Calculated properties

Compound & Symmetry & Method & B_0 [GPa] \\
\hline
BeAl2SiN4 & #82 & DFT-r2SCAN & 222 \\
LaCoGe & P-62m & DFT-r2SCAN & 74 \\